DFT results

At the hybrid DFT (HSE06) level, As on Si's site next to interstitial F in diamond cubic Si in Fd-3m (net spin 0 μB at charge +2 and 1 μB at charge +1) (remark: one charge is never the lowest (negative U); the pair isn't bound at some charges) shows a transition level above valence band (+2/+1) of 0.70 eV and a transition level below conduction band (+2/+1) of 0.44 eV.
At the HISS level, Ti on Hf's site in HfZrO4 in Pc (net spin 2 μB at charge +2 and 1 μB at charge +1) (remark: the same atoms are lower as another defect; the host itself traps this carrier about as well; this method missed its lab check) shows a transition level above valence band (+2/+1) of 0.93 eV and a transition level below conduction band (+2/+1) of 5.57 eV.
According to DD-r²SCAN, a Re atom occupying an In lattice site (Re_In) in InP (spin magnetic moments of 1 and 0 μB in charge states +1 and 0, respectively) has a transition level above valence band (+1/0) of 0.60 eV and a transition level below conduction band (+1/0) of 0.87 eV.
According to hybrid DFT (HSE06), a Gd atom occupying an Al lattice site (Gd_Al) in Al7BN8 in Cm, no. 8 (ordered-alloy cell, site 4b, N coordination number 4, mean interatomic distance to these N atoms 1.90 Å) (remark: the carriers may be the host's own; a charge may not be stable; the host's gap may be too narrow; 4f levels left out) has a transition level above valence band (-1/-2) of 4.68 eV and a transition level below conduction band (-1/-2) of 0.37 eV.
According to hybrid DFT (HSE06), the Sc-C pair (Sc_Si–C_i) in 4H-SiC (Si site with quasi-cubic stacking, spin magnetic moments of 1 μB in the 0 charge state and 0 μB in the -1 charge state, with the -1 state in a metastable atomic configuration) has a transition level above valence band (0/-1) of 2.04 eV and a transition level below conduction band (0/-1) of 1.10 eV.
At the hybrid DFT (HSE06) level, a Re atom occupying an Al lattice site (Re_Al) in α-Al2O3 in R-3c, no. 167 (spin magnetic moments of 1 and 0 μB in charge states -1 and -2, respectively) shows a transition level above valence band (-1/-2) of 7.11 eV and a transition level below conduction band (-1/-2) of 1.00 eV.
According to hybrid DFT (HSE06), a Pt atom occupying a Be lattice site (Pt_Be) in wurtzite BeO (remark: spin-orbit coupling matters here, and is left out; less sure for a partly filled d or f shell; the host's gap may be too narrow) has a transition level above valence band (-1/-2) of 5.89 eV, a transition level below conduction band (-1/-2) of 3.68 eV, a transition level above valence band (-2/-4) of 8.21 eV and a transition level below conduction band (-2/-4) of 1.36 eV.
At the hybrid DFT (HSE06) level, Mn on Se's site in free-standing monolayer 2H-WSe2 (remark: a charge is only barely stable; such values missed their lab check) shows a transition level above valence band (+1/0) of 0.11 eV, a transition level below conduction band (+1/0) of 1.96 eV and a transition level relative to the vacuum level (+1/0) of -5.36 eV.
At the DD-RSH-CAM level, Cr on Ga's site in ZnInGaO4 in R3m (remark: less sure for a partly filled d or f shell; the host's gap may be too wide; this method missed its lab check) shows a transition level above valence band (+2/+1) of 0.30 eV and a transition level below conduction band (+2/+1) of 4.18 eV.
At the HISS level, substitutional Cl (Cl_C) in diamond (C) (spin magnetic moments of 3 and 2 μB in charge states 0 and -1, respectively) (remark: the spin is unsure; this method missed its lab check) shows a transition level above valence band (0/-1) of 4.55 eV and a transition level below conduction band (0/-1) of 1.47 eV.
According to r²SCAN with HSE06 band edges, a Se atom occupying an O lattice site (Se_O) in cubic Dy2O3 (remark: the host's gap may be too narrow; the carriers probably lie mostly on the host's atoms; 4f levels left out) has a transition level above valence band (0/-1) of 5.14 eV and a transition level below conduction band (0/-1) of 0.31 eV.
According to DD-r²SCAN, the Al-Be pair (Al_Ga–Be_Ga) in GaN (spin magnetic moments of 1 and 0 μB in charge states 0 and -1, respectively) has a transition level above valence band (0/-1) of 0.75 eV and a transition level below conduction band (0/-1) of 2.94 eV.